{"formula": "BaSe6SrTi2", "sg": "P4/mmm, #123", "xc": "DFT-r2SCAN", "remark": "doubtful", "density of states N(E) averaged over approximately EF ± 0.2 eV [states/eV per atom]": 0.275}
{"formula": "CoMgO2", "sg": "P4/mmm, #123", "xc": "PET-OMat-S (machine-learned potential)", "atomic volume [Å^3/atom]": 10}
{"formula": "bismuth trichloride (BiCl3)", "case": "2D sheet, strained +2.4% along both in-plane axes", "xc": "PET-OMat-S (machine-learned potential)", "strain energy [meV atom⁻¹]": 3.727, "avg. in-plane σ2D (tension > 0) [N/m]": 0.445}
{"formula": "B20 nickel monosilicide", "case": "ε = +3.6% along [111], all other strain components zero", "xc": "MACE-MPA-0 (machine-learned potential)", "strain energy [meV atom⁻¹]": 11.21, "axial stress under uniaxial loading (tensile positive) [GPa]": 8.374}
{"formula": "CN2Ti3", "sg": "C2/m, #12", "case": "C2/m-type ordering", "xc": "GFN1-xTB (tight binding)", "bulk modulus B0 [GPa]": 247}
{"formula": "CoGa5Y", "sg": "P4/mmm, #123", "case": "biaxial ε∥ = +3%, (001) plane", "xc": "PET-OMAD-S (machine-learned potential)", "strain energy [meV atom⁻¹]": 15.81, "mean in-plane stress σ∥ (positive = tensile) [GPa]": 4.549}
{"formula": "K2NaAs", "sg": "P63/mmc", "xc": "DFT (LDA)", "formation energy [eV per atom]": -0.4}
{"formula": "ordered CdS0.8Se0.2", "sg": "R3m, #160", "xc": "DFT-PBE", "hole effective mass mh* harmonically averaged over directions [m_0]": 0.321}